Calculated properties

| compound | space group | method | formation energy [eV/atom] |
|---|---|---|---|
| orthorhombic Sr6Pd5 | Immm | r2SCAN | -0.5 |